First-principles data

compound, case, functional, remark, ⁸⁹Y hyperfine A-tensor eigenvalue of smallest magnitude [MHz], intermediate-magnitude principal component of A(⁸⁹Y) [MHz], ⁸⁹Y hyperfine A-tensor eigenvalue of largest magnitude [MHz]
C-type Y₂O₃, "nitrogen dopant on an oxygen site, charge 0, spin 1/2, about C1 symmetry, nucleus: Y with 5 O at 2.26 to 2.32 Å and 1 N at 2.29 Å, 2.29 Å from the atom with the most spin", HSE06 hybrid DFT, the isotropic part lacks core polarization, 7.66, 8.13, 8.43